Q: What does PBE give for (H3O)PbI3 [R3]?
A: The formation energy is -0.6 eV atom⁻¹.

Q: What does PBEsol give for V2ReAl2Si4 [C222]?
A: The volume is 13 Å³ per atom.

Task: estimate the r²SCAN result for BaPbO2 [C2/c].
Answer: electron band mass 0.65 m₀

Q: What does PBEsol, fully quasi-harmonic give for LuTiN2 [R-3m]?
A: The PBEsol orientation-averaged coefficient of linear thermal expansion α at 300 K in the full quasiharmonic approximation is 8.3 10⁻⁶/K.

Q: What does r²SCAN give for Ti2In5 [P4/mbm]?
A: The maximum local magnetic moment is 0.81 μ_B, the magnetisation μ_0M is 0.00 T, the absolute spin polarisation at the Fermi level is 0.0 % and the energy change from FM to the most stable non-FM ordering is -14 meV per magnetic atom.

Task: estimate the PBEsol result for Ca3Pd2H7 [I4/mmm].
Answer: lowest Drude plasma frequency in any crystal direction 0.10 eV, maximum directional plasma frequency ω_p,max 4.91 eV, root mean square Fermi velocity 8.28 10⁵ m/s, resistivity–MFP product 27.2 10⁻¹⁶ Ω m², ρ × λ (best axis) 18.1 10⁻¹⁶ Ω m² and transport spin polarisation P_t (negative for minority spin) 0.0 %

Q: What does r²SCAN give for Cs4PdGa5 [I4mm]?
A: The volume is 32 Å³ per atom.

Q: What does r²SCAN give for PtCd2 [P4/mmm]?
A: The volume is 22 Å³ per atom.